| Crystal | Space group | System | Functional | Remark | Result | observed |
|---|---|---|---|---|---|---|
| Sr2Au3Pb | R-3m | on the lattice of Sr2Au3Ge | r2SCAN meta-GGA | - | mean distance to the nearest neighbour 2.998 Å; mean distance from the Pb site to its 6 nearest neighbours 2.839 Å | - |
| Ba4TeSe3 | R-3m | - | r2SCAN+D4 | - | volume 38.1 Å³/atom | - |
| SrMgPtGe2 | I-4m2 | +2.25% equibiaxial strain in (001) | r2SCAN+D3(BJ)-ATM | - | volume 20.8 Å³/atom | - |
| LaAg3AuIn | R3m | - | HSE06 hybrid DFT | doubtful: the cell and its end members may not have kept one structure | energy of mixing from LaAg4In and LaAu4In in the F-43m structure -20.73 meV/atom | - |
| RbPbTlBr6 | P312 | - | r2SCAN+rVV10 | - | volume 38.4 Å³/atom | - |
| SrMgZn2 | R-3m | - | MACE-MPA-0 (machine-learned potential) | - | lowest optical phonon at the zone centre (negative if imaginary) 83.59 cm⁻¹ | - |
| ZrRuCuZn | Pmmm | - | r2SCAN+rVV10 | - | density of states within about 0.2 eV of the Fermi level 0.640 states/eV per atom; mean Fermi velocity 3.939 10⁵ m/s | - |
| MgMn2Au3 | P4/mmm | - | GGA-PBEsol | not the ground state | lowest optical phonon at the zone centre (negative if imaginary) 61.08 cm⁻¹ | - |
| Hf4Pt3NiGe4 | R3m | - | r2SCAN meta-GGA | - | volume 18.6 Å³/atom | - |
| La6GaFeO2 | Fm-3m | - | r2SCAN meta-GGA | not the ground state; doubtful: the cell and its end members may not have kept one structure | energy of mixing from La3GaO and La3FeO in the Pm-3m structure 9.822 meV/atom | - |
| Ni2Ga2Sn | P-3m1 | - | GGA-PBEsol | - | volume 15.1 Å³/atom | - |
| MnCr2Se4 | P-1 | -1% equibiaxial strain in (001) | PET-OMat-S (machine-learned potential) | doubtful | volume 20.2 Å³/atom | - |
| Nb2Pt | I4/mcm | - | SevenNet-0 (machine-learned potential) | - | formation energy -0.39 eV/atom | - |
| Ga6P2As3Sb | P-4m2 | +3% biaxial strain in (001), no Poisson relaxation | SevenNet-0 (machine-learned potential) | without LO-TO splitting | highest zone-center phonon frequency 307 cm-1 | - |
| In | R-3m | - | HSE06 hybrid DFT | doubtful | mean Fermi velocity 13.78 10⁵ m/s | - |
| ordered Mg0.5Zn0.25Cd0.25Te | Pm | +2.4% equibiaxial strain in (001) | r2SCAN meta-GGA | - | lattice constant a 7.598 Å; lattice constant b 4.619 Å; lattice constant c 7.675 Å; density 4.542 g/cm³; mean distance to the nearest neighbour 2.754 Å; shortest distance from Cd to its first shell of neighbours 2.838 Å | - |
| Ta4AlGe | I422 | - | PET-OMAD-S (machine-learned potential) | - | volume 16.6 Å³/atom | - |
| TaNi2Sn | Fm-3m | - | r2SCAN meta-GGA | - | formation energy -0.17 eV/atom | - |
| RhNiCuAl3 | Amm2 | - | HSE06 hybrid DFT | - | theoretical band gap 0.00 eV | - |
| Cd3Al2GaSb3Te3 | Cm | - | HSE06 hybrid DFT | - | theoretical band gap 1.32 eV | - |
| Li3Mg2BiO6 | C2/m | - | r2SCAN meta-GGA | - | volume 9.9 Å³/atom | - |
| PbSe | P63mc | - | HSE12 | - | theoretical smallest direct gap 0.531 eV | PbSe (rocksalt, Fm-3m): smallest direct gap 0.29 eV (300 K, direct) |
| Mg3Pb4S7 | R-3m | - | GGA-PBEsol | - | volume 22.1 Å³/atom | - |
| In2Al3GaAs4P2 | Cm | - | r2SCAN meta-GGA | - | volume 23.8 Å³/atom | - |